crystal; space group; method; remark; result
Ba2Mg2As2O; I4/mmm; DFT (PBEsol); -; atomic volume 23.1 Å^3/atom
IrPt2Ni; Pmmm; DFT (PBEsol); -; atomic volume 13.7 Å^3/atom
Na2RhO2F; P-3m1; HSE06 hybrid DFT; -; computed band gap Eg 3.46 eV
HfTiSe2Te2; P3m1; rVV10; without LO-TO splitting; highest-frequency Γ mode without LO–TO splitting 264 cm⁻¹